- gaseous HfF4, name: hafnium tetrafluoride: binary-encounter-Bethe (BEB) theory on Hartree-Fock orbitals with an ωB97M-V threshold (remark: not checked against measurements; its ionization threshold is unsure; Hartree-Fock's electronic state may differ from DFT's) σ$_{ion}$ (total, electron impact, 20 eV) 0.669 Å², σ$_{ion}$ (total, electron impact, 30 eV) 2.83 Å², σ$_{ion}$ (total, electron impact, 50 eV) 5.20 Å², σ$_{ion}$ (total, electron impact, 70 eV) 6.36 Å², σ$_{ion}$ (total, electron impact, 100 eV) 6.99 Å², σ$_{ion}$ (total, electron impact, 200 eV) 6.61 Å²
- Ga (single atom) / free-standing pristine 1L GaS: HSE06+rVV10 on r2SCAN+rVV10 geometries (remark: the same calculation in r2SCAN+rVV10 missed its lab check) −ΔE$_{ads}$ at the most stable site, relative to the free atom 0.81 eV, saddle-point energy for passing through, measured from the free-atom limit 0.96 eV